ordered MgS$_{0.6}$Se$_{0.2}$Te$_{0.2}$ in Imm2
functional: DFT-PBE
effective mass of electrons: 0.25 mₑ